Task: estimate the r2SCAN result for Rb2In7Bi (space group P-4m2, no. 115).
Answer: electronic density of states at the Fermi level N(E_F) 0.40 per eV per atom

Task: estimate the r2SCAN result for YScAg2 (space group P4/mmm, no. 123).
Answer: electronic density of states at the Fermi level N(E_F) 0.61 per eV per atom

Q: What does r2SCAN give for Fe5PdPt6 (space group Cmmm, no. 65)?
A: The electronic density of states at the Fermi level N(E_F) is 0.52 per eV per atom.

Q: What does r2SCAN give for CaCu2Ge2 (space group P4/nmm, no. 129)?
A: The electronic density of states at the Fermi level N(E_F) is 0.35 per eV per atom.

Q: What does r2SCAN give for V5FeIr4 (space group P4/mmm, no. 123)?
A: The electronic density of states at the Fermi level N(E_F) is 0.88 per eV per atom.

Q: What does r2SCAN+rVV10 give for PdBi3 (space group Im-3)?
A: The electronic density of states at the Fermi level N(E_F) is 0.51 per eV per atom.

Task: estimate the r2SCAN result for Ca2InSi (space group P21/m, no. 11).
Answer: electronic density of states at the Fermi level N(E_F) 0.38 per eV per atom

Q: What does r2SCAN give for ZrNbW6 (space group P4/mmm, no. 123)?
A: The electronic density of states at the Fermi level N(E_F) is 0.49 per eV per atom.